Computed values

Compound & Symmetry & Theory & Remark & Energy of mixing from Mo2O3 and W2O3 in the R-3c structure [meV/atom] \\
\hline
MoW3O6 & R3 & MS2 & doubtful: it includes the strain energy of another functional's geometry & -7.348 \\